Calculated properties

Within MACE-MPA-0 (machine-learned potential), Mn3Co4Ga (I41/amd) is found to have a VRH shear modulus G of 99.12 GPa, an E_VRH of 250.3 GPa, a highest Γ-point phonon frequency of the simulation cell of 285.6 cm-1, a total energy with respect to the P4/mmm-ordered phase of 2.359 meV atom⁻¹, an isotropic Poisson ratio (VRH) of 0.263 and a polycrystalline P-wave velocity of 6.127 km/s.